Calculated properties

r²SCAN predicts that the (01-11) surface of BaSn2 [P-3m1] (ending in Sn over Ba) has a vacuum work function of 3.68 eV.
r²SCAN predicts that the (101) surface of Ca4Pt3Au [P4/mmm] (outermost layer half a plane of PtAu, subsurface 2 Ca) has a vacuum work function of 3.05 eV.
r²SCAN gives the (10-11) surface of C14 TaMn2 (outermost layer Ta, subsurface 2 Mn) a vacuum work function of 4.12 eV.
r²SCAN predicts that the (100) surface of CaPtSn [Pnma] (outermost layer Ca, subsurface Sn) has a vacuum work function of 2.71 eV.
r²SCAN gives the (20-1) surface of NiBi2 [C2/m] (ending in half a plane of Bi over Bi) a vacuum work function of 3.96 eV.
r²SCAN predicts that the (110) surface of Mg2B24C [P-4n2] (outermost layer half a plane of B, subsurface Mg) has a vacuum work function of 3.73 eV.
r²SCAN predicts that the (0001) surface of SrGaAl [P-6m2] (ending in half a plane of Sr over GaAl) has a vacuum work function of 1.68 eV.
r²SCAN predicts that the (10-10) surface of LaNi2Rh3 [P6/mmm] (outermost layer LaRh, subsurface Ni) has a vacuum work function of 3.05 eV.
r²SCAN gives the (011) surface of SrMg5Ga2 [Immm] (ending in half a plane of Sr over Mg) a vacuum work function of 2.74 eV.
r²SCAN predicts that the (100) surface of MgB4 [Pnma] (ending in MgB over 2 B) has a vacuum work function of 3.64 eV.
r²SCAN predicts that the (0001) surface of Y4AlN3 [P6_3/mmc] (outermost layer Al, subsurface Y) has a vacuum work function of 4.44 eV.
r²SCAN predicts that the (001) surface of GdPd2Ge2 [I4/mmm] (ending in Gd over Ge) has a vacuum work function of 2.76 eV.
r²SCAN predicts that the (201) surface of La6Ti3O5Se9 [C2/m] (outermost layer half a plane of Se, subsurface Ti) has a vacuum work function of 3.97 eV.
r²SCAN gives the (010) surface of TiV7O12 [P1] (outermost layer 2 O, subsurface 2 O, 2 V and Ti) a vacuum work function of 5.09 eV.
r²SCAN predicts that the (11-21) surface of LuAgPb [P-62m] (ending in half a plane of AgPb over 2 Pb) has a vacuum work function of 4.23 eV.
r²SCAN+rVV10 gives the (110) surface of C6H18N2O6S2Zn [C2/c] (outermost layer H, subsurface C, O (out of HO), H (out of HO), Zn and S) a vacuum work function of 4.74 eV.
r²SCAN predicts that the (011) surface of CaLaPdAu [Amm2] (outermost layer La, subsurface Au) has a vacuum work function of 2.36 eV.
r²SCAN gives the (211) surface of CrGa4 [Im-3m] (ending in 2 Ga over CrGa2) a vacuum work function of 4.46 eV.
r²SCAN predicts that the (100) surface of HoZn3 [Pnma] (outermost layer half a plane of Zn, subsurface HoZn) has a vacuum work function of 3.59 eV.
r²SCAN predicts that the (100) surface of AuBe5-type HfNi5 (outermost layer Ni, subsurface 2 Ni) has a vacuum work function of 4.68 eV.
r²SCAN predicts that the (001) surface of Y2MoCrSi2C [Cm] (ending in Si over Y and Cr) has a vacuum work function of 3.66 eV.
r²SCAN gives the (201) surface of Mo2FeB2 [P4/mbm] (outermost layer B, subsurface Mo) a vacuum work function of 4.77 eV.
r²SCAN predicts that the (010) surface of Ca3Si8P14 [P2_1/c] (outermost layer Ca, subsurface P) has a vacuum work function of 3.98 eV.
r²SCAN predicts that the (100) surface of Ni3Pt5 [P4/mmm] (outermost layer Ni2Pt2, subsurface NiPt3) has a vacuum work function of 4.69 eV.